Computed values

Ca4Ag3F12 (calcium silver fluoride) [Im-3, No. 204]
functional: HSE06 hybrid DFT
calculated spin-resolved band gap (one channel): 5.13 eV

MgHf2Zr intermetallic [P4/mmm, No. 123]
functional: r2SCAN meta-GGA
Hf–Hf nearest-neighbor distance: 3.14 angstrom
Mg–Mg nearest-neighbor distance: 3.14 angstrom
Zr–Zr nearest-neighbor distance: 3.14 angstrom